First-principles data

When the gas-phase TS for protolytic formation of Ta(CH₃O)₃Cl₂ from Ta(CH₃O)₂Cl₃ and CH₃OH with release of HCl (singlet PES) is calculated with ωB97X-D3(BJ), the Ta···Cl separation in the bond undergoing cleavage is 2.81 angstrom, the order of the breaking tantalum-chlorine bond from Mayer analysis is 0.37, the H···O separation in the bond undergoing cleavage is 1.52 angstrom, the order of the breaking hydrogen-oxygen bond from Mayer analysis is 0.16, the Ta-O distance (forming bond) is 1.98 angstrom and the Mayer bond index for the forming Ta-O bond is 0.85.
We ran ωB97X-D3(BJ) on the gas-phase formation of Ta(CH₃)₃F₂ and HCl from Ta(CH₃)₃ClF and HF by protonolysis and found that its d(Ta-Cl) for the reacting bond of reactant 1 is 2.34 angstrom, its MBO of the reacting Ta–Cl bond in reactant 1 is 1.12, its Hirshfeld charge q_Ta in reactant 1 is 0.74 e, its second reactant's reacting H–F bond length is 0.93 angstrom and its H–F Mayer bond order in the second reactant (reacting bond) is 0.97.